Simulation summary

| crystal | space group | system | functional | remark | equilibrium E$_{a}$ for Al-vacancy-assisted diffusion from the ground-state site, Ni-rich [eV] | equilibrium E$_{a}$ for Al-vacancy-assisted diffusion from the ground-state site, Al-rich [eV] |
|---|---|---|---|---|---|---|
| intermetallic Ni$_{2}$Al$_{3}$ | No. 164 | Pt dissolved, rich limits set by the pure elements or spontaneous vacancies, ignoring other compounds | PBEsol on r²SCAN geometries | the same calculation in r2SCAN missed its lab check; this route is in doubt | 3.20 | 6.82 |